First-principles data

2H-aluminum nitride, (Zn_{Al} + V_{N}) complex, charge -1, spin 1/2, about Cs symmetry, nucleus: Al with 4 N at 1.87 to 1.89 Å, 3.05 Å from the atom with the most spin by DD-PBE0 on HSE06 geometries → quadrupole coupling eQVzz/h of ²⁷Al 0.71 MHz, net spin on the atom (in its Voronoi cell) 0.008 electrons
alpha-Al2O3 [R-3c], Ni on Al's site, charge -2, spin 1/2, about C1 symmetry, nucleus: Al with 6 O at 1.81 to 2.07 Å, 2.76 Å from the atom with the most spin by HSE06 hybrid DFT (remark: the sign means little, as η is near 1) → quadrupole coupling eQVzz/h of ²⁷Al 2.90 MHz, field-gradient asymmetry η 0.99
wurtzite ZnO [P63mc], Al on Zn's site next to Cu on Zn's site, charge +1, spin 1/2, about Cs symmetry, nucleus: Al with 4 O at 1.77 to 1.79 Å, part of the defect, 3.28 Å from the atom with the most spin by PBEsol on HSE06 geometries → quadrupole coupling eQVzz/h of ²⁷Al -0.70 MHz, net spin on the atom (in its Voronoi cell) 0.000 electrons